{"formula": "AlSb", "sg": "F-43m", "case": "Ga on Al's site at the Sb core of the 30° Shockley partial, Burgers vector 1/6⟨112⟩, line along ⟨110⟩, glide plane (111), core structure: glide set, with its core atoms paired along the line, one defect per 17.5 Å of line", "xc": "r²SCAN", "distance from Ga to its nearest atom (in the bulk, charge 0) [Å]": 2.67, "Löwdin charge of Ga (in the bulk, charge 0) [e]": -0.16, "relaxation volume (in the bulk, charge 0) [Å³]": -1.2}